Simulation summary

* Pt3Ti3Ge2Si (No. 44), biaxially strained by +0.8% in the (001) plane: r²SCAN calculated VBM–CBM gap 1.06 eV